DFT results

| Crystal | Space group | System | Functional | Result | measured |
|---|---|---|---|---|---|
| YInSe3 | R3m | - | r2SCAN+rVV10 | mass density 5.12 g cm⁻³; E_hull (compound itself excluded from the hull) 26 meV/atom; E_coh 4.43 eV atom⁻¹ | - |
| CaO | P63/mmc, no. 194 | - | r2SCAN+rVV10 | mass density 2.87 g cm⁻³; E_hull (compound itself excluded from the hull) 121 meV/atom; E_coh 5.69 eV atom⁻¹ | CaO (cubic, Fm-3m): density 3.34 g/cm³ (298 K), cohesive energy 5.5045 eV per atom (0 K) |
| SrInAlTe4 | P4/nbm | - | r²SCAN | mass density 4.90 g cm⁻³; E_hull (compound itself excluded from the hull) -5 meV/atom; E_coh 3.38 eV atom⁻¹ | - |
| ThSb2 | P4/nmm | - | r2SCAN+rVV10 | mass density 8.91 g cm⁻³; E_hull (compound itself excluded from the hull) -65 meV/atom; E_coh 4.87 eV atom⁻¹; total density of states (TDOS) at EF 0.33 per eV per atom | - |
| HfSiSe | P4/nmm | - | r²SCAN | mass density 8.20 g cm⁻³; E_hull (compound itself excluded from the hull) -36 meV/atom; E_coh 5.62 eV atom⁻¹; total density of states (TDOS) at EF 0.17 per eV per atom | density 8.65 g/cm³ (tetragonal, X-ray density) |
| AlAs3Ca3 | Pnma, no. 62 | - | r2SCAN+rVV10 | mass density 3.63 g cm⁻³; E_hull (compound itself excluded from the hull) -28 meV/atom; E_coh 4.07 eV atom⁻¹ | - |
| Cu2GeMgTe4 | I-42m, no. 121 | - | r2SCAN+rVV10 | mass density 5.43 g cm⁻³; E_hull (compound itself excluded from the hull) 31 meV/atom; E_coh 3.31 eV atom⁻¹ | - |
| Ni2O6Sr3 | I4/mmm, no. 139 | - | r²SCAN | mass density 5.51 g cm⁻³; E_hull (compound itself excluded from the hull) 38 meV/atom; E_coh 5.05 eV atom⁻¹; total density of states (TDOS) at EF 0.22 per eV per atom | - |
| Gd2MoO6 | C2/c, no. 15 | - | r2SCAN+U+rVV10 | mass density 7.17 g cm⁻³; E_hull (compound itself excluded from the hull) -58 meV/atom | - |
| CuFMnO3 | C2/m, no. 12 | - | r2SCAN+U+rVV10 | mass density 5.44 g cm⁻³; E_hull (compound itself excluded from the hull) 155 meV/atom; total density of states (TDOS) at EF 0.09 per eV per atom | - |
| L10 CuNi | - | - | r²SCAN | mass density 9.32 g cm⁻³; E_hull (compound itself excluded from the hull) 80 meV/atom; E_coh 4.19 eV atom⁻¹; total density of states (TDOS) at EF 0.92 per eV per atom | - |
| Bi2La3Se | P-3m1, no. 164 | - | r²SCAN | mass density 7.44 g cm⁻³; E_hull (compound itself excluded from the hull) 17 meV/atom; E_coh 4.76 eV atom⁻¹; total density of states (TDOS) at EF 0.36 per eV per atom | - |
| PS4Sc5 | Immm, no. 71 | - | r²SCAN | mass density 3.56 g cm⁻³; E_hull (compound itself excluded from the hull) 9 meV/atom; E_coh 5.59 eV atom⁻¹; total density of states (TDOS) at EF 0.47 per eV per atom | - |
| Ca3Rh4Sn4 | I-43m, no. 217 | - | r²SCAN | mass density 6.57 g cm⁻³; E_hull (compound itself excluded from the hull) 19 meV/atom; E_coh 4.42 eV atom⁻¹; total density of states (TDOS) at EF 0.41 per eV per atom | - |
| BCV2 | Cmcm, no. 63 | - | r²SCAN | mass density 5.69 g cm⁻³; E_hull (compound itself excluded from the hull) 46 meV/atom; E_coh 6.51 eV atom⁻¹; total density of states (TDOS) at EF 0.49 per eV per atom | - |
| AuPb2Rb | Cmcm, no. 63 | - | r²SCAN | mass density 8.89 g cm⁻³; E_hull (compound itself excluded from the hull) -11 meV/atom; E_coh 2.75 eV atom⁻¹; total density of states (TDOS) at EF 0.28 per eV per atom | - |
| AlGa7Sb8 | F-43m, no. 216 | - | r²SCAN | mass density 5.34 g cm⁻³; E_hull (compound itself excluded from the hull) 1 meV/atom; E_coh 2.98 eV atom⁻¹ | - |
| PdAg2S | Cmcm | - | GGA-PBEsol | mass density 8.91 g cm⁻³; E_hull (compound itself excluded from the hull) 66 meV/atom; total density of states (TDOS) at EF 0.14 per eV per atom | - |
| Ta4TiW3 | Pmmm, no. 47 | - | r²SCAN | mass density 16.20 g cm⁻³; E_hull (compound itself excluded from the hull) 22 meV/atom; E_coh 7.61 eV atom⁻¹; total density of states (TDOS) at EF 0.84 per eV per atom | - |
| Co4Ni7Cu | P-3m1 | - | r²SCAN | mass density 9.24 g cm⁻³; E_hull (compound itself excluded from the hull) 29 meV/atom; E_coh 4.60 eV atom⁻¹; total density of states (TDOS) at EF 0.93 per eV per atom | - |
| Hf2NZn | Cmcm, no. 63 | - | r2SCAN+rVV10 | mass density 12.23 g cm⁻³; E_hull (compound itself excluded from the hull) 43 meV/atom; E_coh 6.10 eV atom⁻¹; total density of states (TDOS) at EF 0.40 per eV per atom | - |
| GaPdV6 | Pm-3, no. 200 | non-spin-polarized | r²SCAN | mass density 7.39 g cm⁻³; E_coh 4.56 eV atom⁻¹; total density of states (TDOS) at EF 1.611 per eV per atom | - |
| HfNZr2 | C2221, no. 20 | - | r²SCAN | mass density 8.64 g cm⁻³; E_hull (compound itself excluded from the hull) 2 meV/atom; E_coh 6.68 eV atom⁻¹; total density of states (TDOS) at EF 0.34 per eV per atom | - |
| Ba3Lu4O9 | R3, no. 146 | - | r²SCAN | mass density 8.07 g cm⁻³; E_hull (compound itself excluded from the hull) -12 meV/atom; E_coh 6.55 eV atom⁻¹ | - |
| Ba3Hf2O7 | I4/mmm, no. 139 | - | r²SCAN | mass density 7.70 g cm⁻³; E_hull (compound itself excluded from the hull) -1 meV/atom; E_coh 6.76 eV atom⁻¹ | - |
| CdO | Pm-3m | - | r²SCAN | mass density 8.83 g cm⁻³; E_hull (compound itself excluded from the hull) 422 meV/atom; total density of states (TDOS) at EF 0.06 per eV per atom | CdO (Fm-3m): density 8.15 g/cm³ (293 K, crystalline) |
| Pb4S6Si | Cc, no. 9 | - | r2SCAN+rVV10 | mass density 6.01 g cm⁻³; E_hull (compound itself excluded from the hull) 66 meV/atom; E_coh 3.90 eV atom⁻¹ | - |
| CsCu3Se4Ti | P2, no. 3 | - | r²SCAN | mass density 4.61 g cm⁻³; E_hull (compound itself excluded from the hull) -24 meV/atom; E_coh 3.90 eV atom⁻¹ | - |
| B2BaO7Sb2 | P63/m, no. 176 | - | r2SCAN+rVV10 | mass density 5.19 g cm⁻³; E_hull (compound itself excluded from the hull) 80 meV/atom; E_coh 5.62 eV atom⁻¹ | - |
| Ca7In3N2 | Cmmm | - | r²SCAN | mass density 3.68 g cm⁻³; E_hull (compound itself excluded from the hull) 19 meV/atom; E_coh 3.40 eV atom⁻¹; total density of states (TDOS) at EF 0.46 per eV per atom | - |
| Sb2SnTe3 | P-3m1, no. 164 | - | r2SCAN+rVV10 | mass density 6.47 g cm⁻³; E_hull (compound itself excluded from the hull) 23 meV/atom; E_coh 2.91 eV atom⁻¹; total density of states (TDOS) at EF 0.50 per eV per atom | - |
| Au4In3Sn | Pmm2, no. 25 | - | r2SCAN+rVV10 | mass density 12.48 g cm⁻³; E_hull (compound itself excluded from the hull) 10 meV/atom; E_coh 3.56 eV atom⁻¹; total density of states (TDOS) at EF 0.29 per eV per atom | - |